We ran r2SCAN+rVV10 on KEuSnF6 (P-6, No. 174) and found that its ¹¹⁹Sn QS is 0.20 mm/s.
We ran r2SCAN+rVV10 on CsSn2Br5 (I4/mcm, No. 140) and found that its ¹¹⁹Sn QS is 1.18 mm/s.